Y4NiGa12 (space group Im-3m) was studied in r2SCAN, where its Y 4d PDOS at EF (states/eV/Y atom) equals 0.20, its Ni 3d PDOS at EF (states/eV/Ni atom) equals 0.16, its Ga 4s PDOS at EF (states/eV/Ga atom) equals 0.049 and its Ga 4p PDOS at EF (states/eV/Ga atom) equals 0.10.
Within r2SCAN, WCoB (space group Pnma, #62) is found to have an optical dielectric constant (real part, 633 nm) of 4.3 and an imaginary part of the dielectric function at 633 nm of 32.
Within r2SCAN, Y2GaSn (space group P21/m, #11) is found to have a minimum Ga–Sn interatomic distance of 2.77 angstrom and a minimum Y–Ga interatomic distance of 3.04 angstrom.
Within HSE06, BaHf(PO4)2 (space group P-3m1, #164) is found to have a computed direct gap Eg^dir of 6.38 eV, a computed band gap with SOC of 6.25 eV and a computed smallest direct gap including spin–orbit coupling (SOC) of 6.33 eV.
Within r2SCAN, Ca2RuB10 (space group Pbam, #55) is found to have a size of the Ru NMR quadrupolar coupling CQ of 250 MHz and a highest nuclear quadrupole resonance frequency of ruthenium of 73.9 MHz.
In experiments on Bi2O3 (P21/c), the band gap is 2.85 eV (α, monoclinic). In experiments on Bi2O3 (β, tetragonal, P-421c), the band gap is 2.58 eV. α-bismuth(III) oxide was studied in GW (G0W0 from r2SCAN), where its computed direct gap Eg^dir equals 3.75 eV, its Z factor at the valence band edge equals 0.76, its spectral weight of the quasiparticle peak at the CBM equals 0.81, its computed band gap with SOC equals 3.27 eV and its computed smallest direct gap including spin–orbit coupling (SOC) equals 3.41 eV.
LaSc4Pd5 (space group P4/mmm, #123) was studied in r2SCAN, where its Pd 4d electron count per atom (filled states) equals 9.3 and its centre of gravity of the occupied Pd 4d states with respect to the Fermi energy equals -3.61 eV.
Within r2SCAN+rVV10, tolbachite (CuCl2) (space group C2/m) is found to have a compression modulus of 23 GPa.